Computed values

At the harmonic transition-state theory on optB88-vdW//rev-vdW-DF2 level, the loss of one F atom from adsorbed SiF$_{2}$ to the Ir(111) surface, leaving SiF* and F* (remark: the same calculation in rev-vdW-DF2 missed its lab check on barriers) shows a base-10 logarithm of the forward reaction rate constant in s⁻¹ at 200 °C of -1.3, a base-10 logarithm of the forward reaction rate constant in s⁻¹ at 300 °C of 1.1, a base-10 logarithm of the forward reaction rate constant in s⁻¹ at 400 °C of 2.8, a log10 of the reverse rate coefficient in s⁻¹ per surface site at 300 °C, for unit coverages of the reacting species of 11.9 and a log10 of the reactive sticking coefficient at 300 °C of 0.0. At the harmonic transition-state theory on RPBE//rev-vdW-DF2 level, the reaction Mo(N(CH3)2)4* → Mo(CH3NCH2)(N(CH3)2)3* + H* on Mo(321) (remark: the barrier may be far too high, as the path may not begin at the reactant's lowest pose) shows a base-10 logarithm of the forward reaction rate constant in s⁻¹ at 200 °C of 8.2, a base-10 logarithm of the forward reaction rate constant in s⁻¹ at 300 °C of 9.1, a base-10 logarithm of the forward reaction rate constant in s⁻¹ at 400 °C of 9.7, a log10 of the reverse rate coefficient in s⁻¹ per surface site at 300 °C, for unit coverages of the reacting species of -2.4 and a log10 of the reactive sticking coefficient at 300 °C of -4.8. At the harmonic transition-state theory on optB88-vdW//rev-vdW-DF2 level, decomposition of adsorbed OCCHCO to adsorbed CHCO and adsorbed CO on the Ru(10$\bar{1}$1) surface (remark: the same calculation in rev-vdW-DF2 missed its lab check on barriers) shows a base-10 logarithm of the forward reaction rate constant in s⁻¹ at 200 °C of 4.5, a base-10 logarithm of the forward reaction rate constant in s⁻¹ at 300 °C of 6.1, a base-10 logarithm of the forward reaction rate constant in s⁻¹ at 400 °C of 7.3 and a log10 of the reverse rate coefficient in s⁻¹ per surface site at 300 °C, for unit coverages of the reacting species of 1.7. At the harmonic transition-state theory on optB88-vdW//rev-vdW-DF2 level, the loss of one Cl atom from adsorbed SiCl$_{4}$ to the Rh(211) surface, leaving SiCl$_{3}$* and Cl* (remark: the same calculation in rev-vdW-DF2 missed its lab check on barriers; the saddle is mainly another motion than the bond's breaking; further bonds break past the saddle) shows a base-10 logarithm of the forward reaction rate constant in s⁻¹ at 200 °C of 11.0, a base-10 logarithm of the forward reaction rate constant in s⁻¹ at 300 °C of 11.2, a base-10 logarithm of the forward reaction rate constant in s⁻¹ at 400 °C of 11.4, a log10 of the reverse rate coefficient in s⁻¹ per surface site at 300 °C, for unit coverages of the reacting species of -6.7 and a log10 of the reactive sticking coefficient at 300 °C of 0.0. According to harmonic transition-state theory on rev-vdW-DF2, Sc(C$_{2}$H$_{5}$)I$_{2}$* dissociation into ScI$_{2}$* and C$_{2}$H$_{5}$* on the Al/Sc-terminated Al$_{3}$Sc(111) surface (remark: this method missed its lab check on barriers) has a base-10 logarithm of the forward reaction rate constant in s⁻¹ at 200 °C of 7.0, a base-10 logarithm of the forward reaction rate constant in s⁻¹ at 300 °C of 8.1, a base-10 logarithm of the forward reaction rate constant in s⁻¹ at 400 °C of 8.8 and a log10 of the reverse rate coefficient in s⁻¹ per surface site at 300 °C, for unit coverages of the reacting species of 10.3. According to harmonic transition-state theory on r2SCAN+rVV10//rev-vdW-DF2, SiBrI$_{2}$* → SiBrI* + I* on the Si-terminated TaSi$_{2}$(10$\bar{1}$2) surface (remark: the same calculation in rev-vdW-DF2 missed its lab check on barriers) has a base-10 logarithm of the forward reaction rate constant in s⁻¹ at 200 °C of 11.7, a base-10 logarithm of the forward reaction rate constant in s⁻¹ at 300 °C of 11.9 and a base-10 logarithm of the forward reaction rate constant in s⁻¹ at 400 °C of 12.0. According to harmonic transition-state theory on optB88-vdW//rev-vdW-DF2, the loss of one F atom from adsorbed CF$_{2}$C(O)CCO to the Cu(111) surface, leaving CFC(O)CCO* and F* (remark: the same calculation in rev-vdW-DF2 missed its lab check on barriers) has a base-10 logarithm of the forward reaction rate constant in s⁻¹ at 200 °C of 7.3, a base-10 logarithm of the forward reaction rate constant in s⁻¹ at 300 °C of 8.3, a base-10 logarithm of the forward reaction rate constant in s⁻¹ at 400 °C of 9.0 and a log10 of the reverse rate coefficient in s⁻¹ per surface site at 300 °C, for unit coverages of the reacting species of 6.4. According to harmonic transition-state theory on rev-vdW-DF2, the reaction cyclo[CCHCHCHCHCH]* → CHCHCHCHCHC* on Si-terminated C49-TiSi2(021) (axes a < c < b) (remark: this method missed its lab check on barriers) has a base-10 logarithm of the forward reaction rate constant in s⁻¹ at 200 °C of 1.0, a base-10 logarithm of the forward reaction rate constant in s⁻¹ at 300 °C of 2.9, a base-10 logarithm of the forward reaction rate constant in s⁻¹ at 400 °C of 4.2 and a log10 of the reverse rate constant in s⁻¹ at 300 °C of 6.1. According to harmonic transition-state theory on rev-vdW-DF2, the reaction CH3N(C)CH2CH2N(C)CH3* → CH3N(C)CH2CH2N(C)CH2* + H* on Al/Co-terminated CoAl(110) (remark: this method missed its lab check on barriers) has a base-10 logarithm of the forward reaction rate constant in s⁻¹ at 200 °C of 0.7, a base-10 logarithm of the forward reaction rate constant in s⁻¹ at 300 °C of 2.8, a base-10 logarithm of the forward reaction rate constant in s⁻¹ at 400 °C of 4.4 and a log10 of the reverse rate coefficient in s⁻¹ per surface site at 300 °C, for unit coverages of the reacting species of 4.6. According to harmonic transition-state theory on RPBE//rev-vdW-DF2, C$_{2}$H$_{4}$(a) → CH$_{2}$CH(a) + H(a) on RhAl(110)-Al/Rh has a base-10 logarithm of the forward reaction rate constant in s⁻¹ at 200 °C of 4.7, a base-10 logarithm of the forward reaction rate constant in s⁻¹ at 300 °C of 6.1, a base-10 logarithm of the forward reaction rate constant in s⁻¹ at 400 °C of 7.0, a log10 of the reverse rate coefficient in s⁻¹ per surface site at 300 °C, for unit coverages of the reacting species of 9.0 and a log10 of the reactive sticking coefficient at 300 °C of -6.6. According to harmonic transition-state theory on r2SCAN+rVV10//rev-vdW-DF2, CH$_{2}$CCHC* → CH$_{2}$CCC* + H* on the Sc/Si-terminated ScSi(010) surface (lattice constants c < a < b) (remark: the same calculation in rev-vdW-DF2 missed its lab check on barriers) has a base-10 logarithm of the forward reaction rate constant in s⁻¹ at 200 °C of 1.9, a base-10 logarithm of the forward reaction rate constant in s⁻¹ at 300 °C of 3.9, a base-10 logarithm of the forward reaction rate constant in s⁻¹ at 400 °C of 5.2 and a log10 of the reverse rate coefficient in s⁻¹ per surface site at 300 °C, for unit coverages of the reacting species of 4.3. At the harmonic transition-state theory on rev-vdW-DF2 level, the surface reaction N$_{2}$H$_{4}$(a) → NH$_{2}$NH(a) + H(a) on the N termination of ε-TaN(10$\bar{1}$1) (remark: this method missed its lab check on barriers) shows a base-10 logarithm of the forward reaction rate constant in s⁻¹ at 200 °C of 9.5, a base-10 logarithm of the forward reaction rate constant in s⁻¹ at 300 °C of 10.1, a base-10 logarithm of the forward reaction rate constant in s⁻¹ at 400 °C of 10.6, a log10 of the reverse rate coefficient in s⁻¹ per surface site at 300 °C, for unit coverages of the reacting species of -3.6 and a log10 of the reactive sticking coefficient at 300 °C of 0.0. At the harmonic transition-state theory on optB88-vdW//rev-vdW-DF2 level, the loss of one O atom from adsorbed HCOO to the Ni(111) surface, leaving HCO* and O* (remark: the same calculation in rev-vdW-DF2 missed its lab check on barriers) shows a base-10 logarithm of the forward reaction rate constant in s⁻¹ at 200 °C of 1.3, a base-10 logarithm of the forward reaction rate constant in s⁻¹ at 300 °C of 3.2, a base-10 logarithm of the forward reaction rate constant in s⁻¹ at 400 °C of 4.6 and a log10 of the reverse rate coefficient in s⁻¹ per surface site at 300 °C, for unit coverages of the reacting species of 6.1. At the harmonic transition-state theory on r2SCAN+rVV10//rev-vdW-DF2 level, bond scission in adsorbed CHOH yielding HCO* + H* on the Ni/Si termination of NiSi(010) (Miller indices for b < a < c) (remark: the same calculation in rev-vdW-DF2 missed its lab check on barriers) shows a base-10 logarithm of the forward reaction rate constant in s⁻¹ at 200 °C of 8.3, a base-10 logarithm of the forward reaction rate constant in s⁻¹ at 300 °C of 9.1, a base-10 logarithm of the forward reaction rate constant in s⁻¹ at 400 °C of 9.8 and a log10 of the reverse rate coefficient in s⁻¹ per surface site at 300 °C, for unit coverages of the reacting species of 0.4. At the harmonic transition-state theory on rev-vdW-DF2 level, H loss from adsorbed Mo(NH$_{2}$)Br$_{4}$ to give Mo(NH)Br$_{4}$* and H* on β-Mo$_{2}$N(001) with Mo/N termination (remark: this method missed its lab check on barriers) shows a base-10 logarithm of the forward reaction rate constant in s⁻¹ at 200 °C of 1.4, a base-10 logarithm of the forward reaction rate constant in s⁻¹ at 300 °C of 3.5, a base-10 logarithm of the forward reaction rate constant in s⁻¹ at 400 °C of 4.9 and a log10 of the reverse rate coefficient in s⁻¹ per surface site at 300 °C, for unit coverages of the reacting species of 1.5. According to harmonic transition-state theory on r2SCAN+rVV10//rev-vdW-DF2, the reaction star-C4* → CCC* + C* on Al/Ni-terminated NiAl(110) (star-C4: three bare carbon atoms around a fourth) (remark: the same calculation in rev-vdW-DF2 missed its lab check on barriers) has a base-10 logarithm of the forward reaction rate constant in s⁻¹ at 200 °C of 5.9, a base-10 logarithm of the forward reaction rate constant in s⁻¹ at 300 °C of 7.2, a base-10 logarithm of the forward reaction rate constant in s⁻¹ at 400 °C of 8.1 and a log10 of the reverse rate coefficient in s⁻¹ per surface site at 300 °C, for unit coverages of the reacting species of -6.6. According to harmonic transition-state theory on r2SCAN+rVV10//rev-vdW-DF2, the decomposition of adsorbed Ti(CH$_{3}$CH(CH$_{2}$)CH$_{3}$)(CH$_{3}$)Cl$_{2}$ to adsorbed Ti(CH$_{3}$)Cl$_{2}$ and CH$_{3}$CH(CH$_{2}$)CH$_{3}$ on the aluminum-terminated (110) surface of γ-TiAl (remark: the same calculation in rev-vdW-DF2 missed its lab check on barriers; the saddle has no imaginary mode on a rigid slab; the energy of spin polarization is rev-vdW-DF2's; the slab's lower magnetic state isn't used) has a base-10 logarithm of the forward reaction rate constant in s⁻¹ at 200 °C of 6.6, a base-10 logarithm of the forward reaction rate constant in s⁻¹ at 300 °C of 7.8 and a base-10 logarithm of the forward reaction rate constant in s⁻¹ at 400 °C of 8.7. According to harmonic transition-state theory on optB88-vdW//rev-vdW-DF2, HCN* → CH* + N* on the Si-terminated Mo$_{3}$Si(110) surface (remark: the same calculation in rev-vdW-DF2 missed its lab check on barriers) has a base-10 logarithm of the forward reaction rate constant in s⁻¹ at 200 °C of 4.5, a base-10 logarithm of the forward reaction rate constant in s⁻¹ at 300 °C of 6.0, a base-10 logarithm of the forward reaction rate constant in s⁻¹ at 400 °C of 7.1, a log10 of the reverse rate coefficient in s⁻¹ per surface site at 300 °C, for unit coverages of the reacting species of 5.5 and a log10 of the reactive sticking coefficient at 300 °C of 0.0. At the harmonic transition-state theory on RPBE//rev-vdW-DF2 level, the conversion of the adsorbates Al(CH$_{3}$CH(CH$_{2}$)CH$_{3}$)3Cl and TiCl$_{3}$ into the adsorbates Al(CH$_{3}$CH(CH$_{2}$)CH$_{3}$)2Cl and Ti(CH$_{3}$CH(CH$_{2}$)CH$_{3}$)Cl$_{3}$ on Al$_{3}$Ti(110) terminated by aluminum (remark: only an estimate, as no saddle converged) shows a log10 of the forward rate coefficient in s⁻¹ per surface site at 200 °C, for unit coverages of the reactants of 1.3, a log10 of the forward rate coefficient in s⁻¹ per surface site at 300 °C, for unit coverages of the reactants of 3.2, a log10 of the forward rate coefficient in s⁻¹ per surface site at 400 °C, for unit coverages of the reactants of 4.4 and a log10 of the reverse rate coefficient in s⁻¹ per surface site at 300 °C, for unit coverages of the reacting species of 3.3. According to harmonic transition-state theory on rev-vdW-DF2, F atom transfer from adsorbed SiClF$_{3}$ to the Si-terminated (112) surface of tetragonal MoSi$_{2}$, leaving SiClF$_{2}$* (remark: this method missed its lab check on barriers; only an estimate, as no saddle converged) has a base-10 logarithm of the forward reaction rate constant in s⁻¹ at 200 °C of 3.9, a base-10 logarithm of the forward reaction rate constant in s⁻¹ at 300 °C of 5.3, a base-10 logarithm of the forward reaction rate constant in s⁻¹ at 400 °C of 6.2, a log10 of the reverse rate coefficient in s⁻¹ per surface site at 300 °C, for unit coverages of the reacting species of -3.4 and a log10 of the reactive sticking coefficient at 300 °C of -8.3. According to harmonic transition-state theory on RPBE//rev-vdW-DF2, SiH$_{2}$I* -> SiHI* + H* on PtSi(011) with Si termination, in the b < a < c setting has a base-10 logarithm of the forward reaction rate constant in s⁻¹ at 200 °C of 4.8, a base-10 logarithm of the forward reaction rate constant in s⁻¹ at 300 °C of 6.1, a base-10 logarithm of the forward reaction rate constant in s⁻¹ at 400 °C of 7.0 and a log10 of the reverse rate coefficient in s⁻¹ per surface site at 300 °C, for unit coverages of the reacting species of 5.0. At the harmonic transition-state theory on r2SCAN+rVV10//rev-vdW-DF2 level, SiF$_{4}$* → SiF$_{3}$* + F* on the Si-terminated NiSi$_{2}$(111) surface (remark: the same calculation in rev-vdW-DF2 missed its lab check on barriers) shows a base-10 logarithm of the forward reaction rate constant in s⁻¹ at 200 °C of 0.4, a base-10 logarithm of the forward reaction rate constant in s⁻¹ at 300 °C of 2.3, a base-10 logarithm of the forward reaction rate constant in s⁻¹ at 400 °C of 3.7, a log10 of the reverse rate coefficient in s⁻¹ per surface site at 300 °C, for unit coverages of the reacting species of -3.0 and a log10 of the reactive sticking coefficient at 300 °C of -10.6. According to harmonic transition-state theory on rev-vdW-DF2, the reaction WOF2* → WF2* + O* on Si-terminated tetragonal WSi2(112) (remark: this method missed its lab check on barriers) has a base-10 logarithm of the forward reaction rate constant in s⁻¹ at 200 °C of 4.7, a base-10 logarithm of the forward reaction rate constant in s⁻¹ at 300 °C of 6.2, a base-10 logarithm of the forward reaction rate constant in s⁻¹ at 400 °C of 7.2 and a log10 of the reactive sticking coefficient at 300 °C of 0.0. According to harmonic transition-state theory on rev-vdW-DF2, the carbon-depositing step CNH* → NH* + C* on aluminum-terminated RuAl(100) (remark: this method missed its lab check on barriers) has a base-10 logarithm of the forward reaction rate constant in s⁻¹ at 200 °C of 0.8, a base-10 logarithm of the forward reaction rate constant in s⁻¹ at 300 °C of 3.0, a base-10 logarithm of the forward reaction rate constant in s⁻¹ at 400 °C of 4.5 and a log10 of the reverse rate coefficient in s⁻¹ per surface site at 300 °C, for unit coverages of the reacting species of 4.8. At the harmonic transition-state theory on rev-vdW-DF2 level, the reaction SiFCH3* → SiCH3* + F* on Si-terminated NbSi2(10-12) (remark: this method missed its lab check on barriers; the surface itself rearranges) shows a base-10 logarithm of the forward reaction rate constant in s⁻¹ at 200 °C of 9.4, a base-10 logarithm of the forward reaction rate constant in s⁻¹ at 300 °C of 10.0, a base-10 logarithm of the forward reaction rate constant in s⁻¹ at 400 °C of 10.4 and a log10 of the reverse rate coefficient in s⁻¹ per surface site at 300 °C, for unit coverages of the reacting species of 6.5. At the harmonic transition-state theory on r2SCAN+rVV10//rev-vdW-DF2 level, the reaction SiHCl* → SiH* + Cl* on Si-terminated HfSi(210) (axes b < c < a) (remark: the same calculation in rev-vdW-DF2 missed its lab check on barriers) shows a base-10 logarithm of the forward reaction rate constant in s⁻¹ at 200 °C of 11.3, a base-10 logarithm of the forward reaction rate constant in s⁻¹ at 300 °C of 11.5, a base-10 logarithm of the forward reaction rate constant in s⁻¹ at 400 °C of 11.7 and a log10 of the reverse rate coefficient in s⁻¹ per surface site at 300 °C, for unit coverages of the reacting species of 10.2.